At the DFT-r2SCAN level, Ba3TeO6 [P21/c] shows a net magnetic moment μ of 0.00 μB/atom.
At the DFT-r2SCAN level, ThHf2O6 [#12] shows a net magnetic moment μ of 0.00 μB/atom.
At the DFT-r2SCAN level, Mg2TaN3 [Cmcm] shows a B0 of 158 GPa.
According to DFT-PBEsol, a (001)-oriented Hf4TaN4H surface [#87] has a surface energy per unit area of 1.89 J m⁻².
At the r²SCAN+rVV10 level, La3Zn3As3N2 [#59] shows a cell volume per atom of 20.4 Å³ per atom.
According to DFT-r2SCAN, a (10-17)-oriented Sc2HfN surface [#166] has a workfunction of 3.29 eV.
According to DFT-r2SCAN, a neutral nitrogen vacancy in MnU2N3 [#71] has a change in total cell magnetization due to one vacancy of -0.77 μB.
At the DFT-r2SCAN level, PrWN3 [#161] (remark: 4f moments left out) shows a net magnetic moment μ of 0.00 μB/atom.
At the DFT-r2SCAN level, a copper interstitial in MoTeO6 [#7] shows an E_bind (single Cu interstitial) of -0.25 eV, a change in cell volume induced by one extra copper atom of 25.0 Å^3 and a change in total magnetization of the cell upon insertion of one Cu atom of 1 μB.
At the DFT-r2SCAN level, Ta5WCrC5 [#107] shows a B0 of 321 GPa.
According to DFT-r2SCAN, a (01-12)-oriented delafossite LaCuO2 surface [#166] has an ionization potential of 4.11 eV.
At the DFT-r2SCAN level, CuHg2 [#71] shows a cell volume per atom of 18.8 Å³ per atom.
At the DFT-r2SCAN level, Dy3Ni6Si2 [Im-3m] (remark: 4f levels left out) shows a computed E_gap of 0.00 eV.
According to DFT-r2SCAN, CsRu2Sb2 [#139] has a net magnetic moment μ of 0.00 μB/atom.
At the DFT-r2SCAN level, TlGa2(BO3)3 [#15] shows an electronic contribution to the dielectric constant from r2SCAN of 3.77.
At the r²SCAN+rVV10 level, InAlP2 [#26] shows a formation enthalpy of -0.53 eV per atom.
According to G0W0@r²SCAN, NaPrO2 [I41/amd] (against: Si) (remark: 4f levels left out) has a one-shot GW band gap of 5.50 eV.
According to PET-MAD, CaMg15O16 [#65] (temperature: 1600) has a spread in axial thermal expansivity (largest minus smallest) from 300 to 1600 K, by molecular dynamics with a foundation-model potential of 0.4 ×10⁻⁶ K⁻¹.
According to r²SCAN+U, Li9Mo13O24 [C2/m] has a mass density of 5.64 g/cm^3 and an energy relative to the most stable decomposition products of 42 meV per atom.
At the DFT-HSE06 level, Cs2InBr5 [#123] shows a computed E_gap of 2.85 eV.
At the DFT-HSE06 level, Hf3GeO8 [#215] shows a computed direct band gap of 6.13 eV and a computed band gap in the presence of spin-orbit coupling of 6.10 eV.
According to r²SCAN+U, Ba3Ni2PtO9 [#194] has a net magnetic moment μ of 0.00 μB/atom.
At the r²SCAN+rVV10 level, CuAlI4 [#112] shows a net magnetic moment μ of 0.00 μB/atom.
At the DFT-HSE06 level, Li2WO4 [#227] shows a computed E_gap of 6.39 eV. Experiment gives Li2WO4 (R-3) an optical gap of 4.1 eV (direct-transition Tauc fit, Kubelka-Munk Tauc plot).